Calculated properties

## gas-phase reaction GeCl3(NiPr2) → GeHCl3 + iPrN=CMe2
CCSD(T)//PBE0-D3(BJ) results
remark: not checked against measurements
reaction enthalpy at 298 K: 92.6 kJ/mol

## prereaction complex for the ligand exchange MoCl4(g) + AlH(CH3)2(g) → MoHCl3(g) + Al(CH3)2Cl(g), total spin 1
ωB97X-D3(BJ) results
total spin population on the atoms of the first reactant: 1.93

## gaseous Ir(CO)(N2)⁺, triplet, cation of: carbonyl(dinitrogen)iridium
ωB97X-D3(BJ) results
Hirshfeld charge on Ir: 0.55 e
net Hirshfeld charge on coordinated CO: 0.21 e
Hirshfeld charge on the dinitrogen ligand: 0.24 e
Hirshfeld spin population on the Ir atom: 1.96
spin population (Hirshfeld) of coordinated CO: 0.03
Hirshfeld spin population on the dinitrogen ligand: 0.02

## As–Sr pair (neutral atoms, isolated), lowest-energy state found, zero impact parameter, as a function of c.m. collision energy
scalar-relativistic Hartree-Fock results
remark: not checked against measurements
r_min(E = 3 eV): 2.157 Å
r_min(E = 10 eV): 1.777 Å
r_min(E = 30 eV): 1.449 Å
r_min(E = 100 eV): 1.128 Å
r_min(E = 300 eV): 0.853 Å
r_min(E = 1000 eV): 0.618 Å

## gaseous SiH(OEt)⁺, doublet, cation of: ethoxohydridosilicon
ωB97X-D3(BJ) results
vibrational zero-point energy: 2.124 eV

## Si2ON2 in #36, interstitial As (As_{i}), optimal growth conditions for doping, As at 0 eV on a chemical-potential scale where the pure element is 0
r2SCAN with HSE06 band edges results
remark: a lower state may be missing; an unsure finite-size correction; not checked against measurements
formation energy at the VBM for charge state +3: 0.01 eV
formation energy at the VBM for charge state +2: 0.42 eV
formation energy at the VBM for charge state -3: 19.29 eV

## intermediate of the gas-phase oxidative addition Rh(MeCp) + H2 → RhH2(MeCp), triplet electronic state, with both the bonds the reaction breaks and those it forms
ωB97X-D3(BJ) results
ΔS(298 K, 1 bar) relative to separated reactants: -98.2 J/(mol K)
net Hirshfeld charge on the first reactant moiety: 0.01 e
total spin population on the atoms of the first reactant: 1.93

## gas-phase dissociative electron attachment e⁻ + Ru(CO)3(tBu-dad) → Ru(CO)3 + tBu-dad⁻, tBu-dad: 1,4-di-tert-butyl-1,4-diazabutadiene
B2GP-PLYP-D3(BJ)//ωB97X-D3(BJ) results
remark: not checked against measurements; spin-contaminated
thermodynamic energy threshold E_thr at 0 K: 2.47 eV